r2SCAN meta-GGA gives Sc4MgGe4 in Pnma a ΔH_f of -0.83 eV/atom. r2SCAN+rVV10 predicts that Au2RbPS4 in #23 has a ΔH_f of -0.51 eV/atom.